DFT results

At the r2SCAN+rVV10 level, a single-atom W adsorbate on free-standing monolayer 2H-WSe$_2$ at −2% biaxial strain (remark: the same atoms are lower as another defect; not checked against measurements) shows a binding energy of the free neutral atom to the sheet (positive if bound) of 1.11 eV.
According to r2SCAN+rVV10, niobium ad-atom on a single freestanding sheet of 2H-phase MoS$_2$ (remark: the same atoms are lower as another defect; not checked against measurements) has a binding energy of the free neutral atom to the sheet (positive if bound) of 2.67 eV.
According to r2SCAN+rVV10, In adatom defect on a suspended 1T-SnSe$_2$ monolayer (remark: depends on the cell's size; not checked against measurements) has a binding energy of the free neutral atom to the sheet (positive if bound) of 2.62 eV.
At the r2SCAN+rVV10 level, F_ad on the Se-terminated surface of free-standing monolayer WSSe (Janus 2H) (remark: not checked against measurements) shows a binding energy of the free neutral atom to the sheet (positive if bound) of 1.49 eV.
According to DFT-HSE06, scandium ad-atom on a single freestanding sheet of 2H-phase MoTe$_2$ (remark: the same atoms are lower as another defect; not checked against measurements) has a binding energy of the free neutral atom to the sheet (positive if bound) of 1.24 eV.
According to DFT-HSE06, isolated N adatom on an unsupported MoSi$_2$N$_4$ monolayer (remark: not checked against measurements) has a binding energy of the free neutral atom to the sheet (positive if bound) of -0.01 eV.
According to r2SCAN+rVV10, an interstitial H atom located within the sheet of suspended monolayer GaS (remark: not checked against measurements) has a binding energy of the free neutral atom to the sheet (positive if bound) of 0.74 eV.